Computed values

optB88-vdW gives RhYMg(010) (space group Pnma) (8.1-Å-thick slab) (remark: doubtful: it includes the strain energy of another functional's geometry) a surface energy of 1.29 J/m².
r2SCAN+rVV10 gives the (101) surface of Zr3Fe2Rh (space group P4/mmm) (12.0 Å film) (remark: doubtful: it includes the strain energy of another functional's geometry) a surface energy of 2.39 J/m².
r2SCAN+SOC gives the (100) surface of MgNb2Ir2 (space group P4/mbm) (7.6 Å film) a surface energy of 2.62 J/m².
PET-OMAD-S (machine-learned potential) gives PdTi5(100) (space group Cmmm) (4.4-Å-thick slab) a surface energy of 1.77 J/m².
r2SCAN gives Co2RhLa6(11-20) (space group P-31m) (7.0-Å-thick slab) a surface energy of 0.84 J/m².
PBEsol gives B2PSb(11-20) (space group R3m) (3.5-Å-thick slab) a surface energy of 0.97 J/m².
vdW-DF2 predicts that ordered LaGa0.8Al0.2(101) (space group P4/mmm) (10.9-Å-thick slab) (remark: doubtful: it includes the strain energy of another functional's geometry) has a surface energy of 1.04 J/m².
LDA predicts that AgK4Cl5(110) (space group I4) (13.5-Å-thick slab) (remark: doubtful: it includes the strain energy of another functional's geometry) has a surface energy of 0.27 J/m².
r2SCAN predicts that NiCoFe2(11-20) (space group R3m) (4.9-Å-thick slab) (remark: doubtful: the cells may differ in a second way, such as a distortion that only some of them made, so their differences needn't come from the stated change) has a surface energy of 2.34 J/m².
HSE06 gives Pd3Hf5(110) (space group P4/mmm) (4.6-Å-thick slab) (remark: doubtful: it includes the strain energy of another functional's geometry) a surface energy of 1.80 J/m².
r2SCAN gives Fe5Si(110) (space group P4/mmm) (7.9-Å-thick slab) a surface energy of 2.07 J/m².
vdW-DF-cx predicts that La4N2O(11-20) (space group R-3m) (3.6-Å-thick slab) (remark: doubtful: it includes the strain energy of another functional's geometry) has a surface energy of 1.10 J/m².